| Compound | Case | Theory | Remark | Result |
|---|---|---|---|---|
| orthorhombic Pca2_1 HfO2:Sr (3.12% of cation sites) with compensating vacancies on 1.56% and additional uncompensated vacancies on 1.56% of the O sites | zero stress, single Hf31SrO62 SQS, single domain, axis 1 ∥ long axis, axis 3 ∥ P (fluorite reference) | r2SCAN meta-GGA | not checked against measurements | C11 363 GPa; C22 382 GPa; C33 380 GPa; C23 124 GPa; C13 108 GPa; C12 139 GPa |
| holmium-doped ZrO2 in the polar Pca2_1 phase, Ho on 6.25% of cation sites with compensating V_O on 1.56% of O sites | zero stress, single Zr30Ho2O63 SQS, single domain, axis 1 ∥ long axis, axis 3 ∥ P (fluorite reference) | r2SCAN+rVV10 | not checked against measurements | C11 358 GPa; C22 373 GPa; C33 368 GPa; C23 124 GPa; C13 112 GPa; C12 145 GPa |
| polar orthorhombic (Pca21) Hf0.5Zr0.5O2 with Ba on 3.12% of the cation sites and Ta on 6.25% of the cation sites | stress-free, one quasi-random Zr15Hf14Ta2BaO64 cell, single domain, axis 1 the long one and 3 along the polarization as counted from fluorite | r2SCAN meta-GGA | not checked against measurements | C11 332 GPa; C22 377 GPa; C33 361 GPa; C23 126 GPa; C13 96 GPa; C12 131 GPa |
| C-substituted o-Hf0.5Zr0.5O2 (Pca2₁, polar) with C on 1.56% of anion sites and compensating vacancies on 1.56% of O sites | zero stress, single Hf16Zr16CO62 SQS, single domain, axis 1 ∥ long axis, axis 3 ∥ P (fluorite reference) | HSE06 hybrid DFT | not checked against measurements | C11 354 GPa; C22 421 GPa; C33 420 GPa; C23 137 GPa; C13 107 GPa; C12 138 GPa |
| wurtzite ZnO doped with 25% Ca on the cation sites | (0001) film, εxx = εyy = +2%, single SQS cell (Zn36Ca12O48), single ferroelectric domain | DFT-LDA | not checked against measurements | C11 182 GPa; C12 118 GPa; C13 102 GPa; C33 133 GPa; C44 41 GPa |
| gallium-doped Hf0.75Zr0.25O2 in the polar Pca2_1 phase, Ga on 12.5% of cation sites with compensating V_O on 3.12% of O sites | zero stress, single Hf21Zr7Ga4O62 SQS, single domain, axis 1 ∥ long axis, axis 3 ∥ P (fluorite reference) | r2SCAN meta-GGA | not checked against measurements; the polar phase is strongly distorted | C11 297 GPa; C22 366 GPa; C33 368 GPa; C23 125 GPa; C13 84 GPa; C12 114 GPa |
| polar orthorhombic (Pca21) Hf0.5Zr0.5O2 with Ca on 3.12% of the cation sites, compensating vacancies on 1.56% of the O sites and uncompensated vacancies on 1.56% of the O sites | stress-free, one quasi-random Zr16Hf15CaO62 cell, single domain, axis 1 the long one and 3 along the polarization as counted from fluorite | DFT (PBEsol) | not checked against measurements | C11 356 GPa; C22 377 GPa; C33 370 GPa; C23 130 GPa; C13 116 GPa; C12 145 GPa |
| Al- and H-doped o-Hf0.5Zr0.5O2 (Pca2₁), Al on 3.12% of cation sites and H on 1.56% of anion sites | zero stress, single Zr16Hf15AlO63H SQS, single domain, axis 1 ∥ long axis, axis 3 ∥ P (fluorite reference) | r2SCAN+rVV10 | not checked against measurements | C11 379 GPa; C22 394 GPa; C33 380 GPa; C23 128 GPa; C13 112 GPa; C12 147 GPa |
| polar orthorhombic (Pca21) HfO2 with Ce on 12.5% of the cation sites | (001) film at -2% biaxial strain, one quasi-random Hf28Ce4O64 cell, single domain, axis 1 the long one and 3 along the polarization as counted from fluorite | DFT (PBEsol) | not checked against measurements | C11 420 GPa; C22 392 GPa; C33 414 GPa; C23 156 GPa; C13 149 GPa; C12 190 GPa |
| zinc- and germanium-codoped wurtzite GaN, with 25% and 25% of cation sites occupied, respectively | fully relaxed, single Ga24Zn12Ge12N48 SQS, single domain | DFT-LDA | not checked against measurements | C11 337 GPa; C12 132 GPa; C13 100 GPa; C33 385 GPa; C44 87 GPa |
| wurtzite AlN with Ga on 4.17% of the cation sites and Gd on 4.17% of the cation sites | stress-free, one quasi-random Al44Ga2Gd2N48 cell, single domain | DFT-LDA | not checked against measurements | C11 366 GPa; C12 143 GPa; C13 117 GPa; C33 348 GPa; C44 105 GPa |
| calcium- and titanium-codoped wurtzite Al0.67Sc0.33N, with 8.33% and 8.33% of cation sites occupied, respectively | fully relaxed, single Al24Sc16Ti4Ca4N48 SQS, single domain | DFT (PBEsol) | not checked against measurements | C11 259 GPa; C12 152 GPa; C13 129 GPa; C33 130 GPa; C44 95 GPa |
| Al- and P-codoped o-Hf0.5Zr0.5O2 (Pca2₁), Al at 3.12% and P at 3.12% of the cation sublattice | zero stress, single Hf15Zr15AlPO64 SQS, single domain, axis 1 ∥ long axis, axis 3 ∥ P (fluorite reference) | r2SCAN+rVV10 | not checked against measurements | C11 322 GPa; C22 377 GPa; C33 386 GPa; C23 130 GPa; C13 106 GPa; C12 125 GPa |
| polar orthorhombic Pca21 phase of HfO2 in which lanthanum replaces 12.5% of the cations, filling consecutive cation planes normal to c one at a time, and 3.12% of the oxygen atoms are removed for charge balance | unstressed Hf28La4O62 supercell, single-domain, long axis labelled 1, positive 3 along the polarization relative to the fluorite parent phase | r2SCAN+rVV10 | not checked against measurements; the polar phase is strongly distorted | C11 369 GPa; C22 396 GPa; C33 357 GPa; C23 132 GPa; C13 118 GPa; C12 147 GPa |
| orthorhombic Pca2_1 HfO2:Ca (3.12% of cation sites) with compensating vacancies on 1.56% and additional uncompensated vacancies on 1.56% of the O sites | zero stress, single Hf31CaO62 SQS, single domain, axis 1 ∥ long axis, axis 3 ∥ P (fluorite reference) | r2SCAN meta-GGA | not checked against measurements | C11 369 GPa; C22 391 GPa; C33 389 GPa; C23 129 GPa; C13 111 GPa; C12 144 GPa |
| Hf0.5Zr0.5O2 (polar orthorhombic, Pca2_1) co-doped with Gd on 6.25% and Ti on 3.12% of cation sites, with charge-compensating vacancies on 1.56% of the O sublattice | zero stress, single Zr15Hf14Gd2TiO63 SQS, single domain, axis 1 ∥ long axis, axis 3 ∥ P (fluorite reference) | HSE06 hybrid DFT | not checked against measurements | C11 258 GPa; C22 372 GPa; C33 376 GPa; C23 110 GPa; C13 64 GPa; C12 93 GPa |
| wurtzite GaN with Sr on 25% of the cation sites and Ti on 25% of the cation sites | stress-free, one quasi-random Ga24Sr12Ti12N48 cell, single domain | DFT-LDA | not checked against measurements | C11 213 GPa; C12 122 GPa; C13 102 GPa; C33 197 GPa; C44 57 GPa |
| strontium- and tin-codoped wurtzite GaN, with 8.33% and 8.33% of cation sites occupied, respectively | fully relaxed, single Ga40Sr4Sn4N48 SQS, single domain | r2SCAN+rVV10 | not checked against measurements | C11 294 GPa; C12 124 GPa; C13 100 GPa; C33 315 GPa; C44 78 GPa |
| In-doped wurtzite Zn0.67Mg0.33O with In on 4.17% of cation sites and charge-compensating vacancies on 2.08% of cation sites | fully relaxed, single Zn29Mg16In2O48 SQS, single domain | r2SCAN meta-GGA | not checked against measurements | C11 196 GPa; C12 115 GPa; C13 98 GPa; C33 156 GPa; C44 44 GPa |
| polar orthorhombic (Pca21) Hf0.5Zr0.5O2 with Ba on 6.25% of the cation sites and compensating vacancies on 3.12% of the O sites | (111) film at 0% biaxial strain, one quasi-random Hf15Zr15Ba2O62 cell, single domain, axis 1 the long one and 3 along the polarization as counted from fluorite | r2SCAN+rVV10 | not checked against measurements | C11 353 GPa; C22 325 GPa; C33 336 GPa; C23 106 GPa; C13 104 GPa; C12 128 GPa |
| polar orthorhombic (Pca21) Hf0.75Zr0.25O2 with Si on 3.12% of the cation sites | zero stress, single Hf23Zr8SiO64 SQS, single domain, axis 1 ∥ long axis, axis 3 ∥ P (fluorite reference) | DFT-LDA | not checked against measurements | C11 378 GPa; C22 399 GPa; C33 394 GPa; C23 140 GPa; C13 124 GPa; C12 150 GPa |
| wurtzite GaN doped with 33.3% Lu on the cation sites | (0001) film, εxx = εyy = +2%, single SQS cell (Ga32Lu16N48), single ferroelectric domain | r2SCAN+rVV10 | not checked against measurements | C11 244 GPa; C12 120 GPa; C13 114 GPa; C33 198 GPa; C44 81 GPa |
| wurtzite GaN:Ca (18.8% of cation sites) with compensating N vacancies (6.25% of N sites) | fully relaxed, single Ga39Ca9N45 SQS, single domain | r2SCAN+rVV10 | not checked against measurements | C11 234 GPa; C12 105 GPa; C13 85 GPa; C33 239 GPa; C44 63 GPa |
| polar orthorhombic (Pca21) Hf0.25Zr0.75O2 with Al on 12.5% of the cation sites and compensating vacancies on 3.12% of the O sites | stress-free, one quasi-random Zr21Hf7Al4O62 cell, single domain, axis 1 the long one and 3 along the polarization as counted from fluorite | DFT-LDA | not checked against measurements; a more distorted form of the stress-free polar phase is lower | C11 327 GPa; C22 374 GPa; C33 360 GPa; C23 132 GPa; C13 113 GPa; C12 142 GPa |
| wurtzite Zn0.67Mg0.33O doped with 4.17% Be on the cation sites | fully relaxed, single Zn30Mg16Be2O48 SQS, single domain | DFT (PBEsol) | not checked against measurements | C11 201 GPa; C12 115 GPa; C13 103 GPa; C33 194 GPa; C44 42 GPa |
| lithium- and yttrium-codoped wurtzite ZnO, with 8.33% and 8.33% of cation sites occupied, respectively | fully relaxed, single Zn40Li4Y4O48 SQS, single domain | DFT-LDA | not checked against measurements | C11 184 GPa; C12 116 GPa; C13 104 GPa; C33 173 GPa; C44 33 GPa |
| o-ZrO2 (Pca2_1) anion-codoped with N (1.56% of the anion sites) and Cl (1.56% of the anion sites) | unstressed Zr32O62NCl supercell, single-domain, long axis labelled 1, positive 3 along the polarization relative to the fluorite parent phase | r2SCAN+rVV10 | not checked against measurements | C11 369 GPa; C22 377 GPa; C33 366 GPa; C23 123 GPa; C13 104 GPa; C12 143 GPa |
| Si- and Ti-codoped o-HfO2 (Pca2₁), Si at 6.25% and Ti at 6.25% of the cation sublattice | zero stress, single Hf28Si2Ti2O64 SQS, single domain, axis 1 ∥ long axis, axis 3 ∥ P (fluorite reference) | r2SCAN+rVV10 | not checked against measurements; the polar phase is strongly distorted | C11 251 GPa; C22 401 GPa; C33 367 GPa; C23 147 GPa; C13 59 GPa; C12 131 GPa |
| polar orthorhombic (Pca21) Hf0.5Zr0.5O2 with Y on 9.38% of the cation sites and V on 9.38% of the cation sites | stress-free, one quasi-random Hf13Zr13Y3V3O64 cell, single domain, axis 1 the long one and 3 along the polarization as counted from fluorite | r2SCAN meta-GGA | not checked against measurements; the polar phase is strongly distorted | C11 227 GPa; C22 334 GPa; C33 359 GPa; C23 129 GPa; C13 75 GPa; C12 89 GPa |
| Y- and F-doped o-Hf0.5Zr0.5O2 (Pca2₁), Y on 3.12% of cation sites and F on 1.56% of anion sites | zero stress, single Zr16Hf15YO63F SQS, single domain, axis 1 ∥ long axis, axis 3 ∥ P (fluorite reference) | HSE06 hybrid DFT | not checked against measurements | C11 361 GPa; C22 408 GPa; C33 400 GPa; C23 132 GPa; C13 103 GPa; C12 138 GPa |
| wurtzite ZnO:Na (8.33% of cation sites) with compensating O vacancies (4.17% of O sites) | fully relaxed, single Zn44Na4O46 SQS, single domain | HSE06 hybrid DFT | not checked against measurements | C11 169 GPa; C12 96 GPa; C13 83 GPa; C33 177 GPa; C44 36 GPa |
| Al- and Mo-codoped o-HfO2 (Pca2₁), Al at 6.25% and Mo at 3.12% of the cation sublattice | zero stress, single Hf29Al2MoO64 SQS, single domain, axis 1 ∥ long axis, axis 3 ∥ P (fluorite reference) | r2SCAN+rVV10 | not checked against measurements | C11 326 GPa; C22 392 GPa; C33 396 GPa; C23 126 GPa; C13 90 GPa; C12 117 GPa |